Calculated properties

According to HSE06 hybrid DFT, P replacing O in baddeleyite-type hafnium oxide (charge +2, spin 1/2, on the O site with 3 Hf at a mean 2.08 Å, about C1 symmetry, nucleus: O with 3 Hf at 2.03 to 2.14 Å, 2.66 Å from the atom with the most spin) (remark: this charge is never the stable one) has a Fermi contact hyperfine coupling a_iso of ¹⁷O of -13.0 MHz, an axial component of the ¹⁷O hyperfine tensor, (A∥ − A_iso)/2 of -5.99 MHz, a CQ(¹⁷O) of -0.80 MHz, an EFG asymmetry parameter η of 0.76, a Voronoi spin population of the atom of 0.038 electrons and an atomic s spin population ρs (PAW sphere) of 0.002 electrons.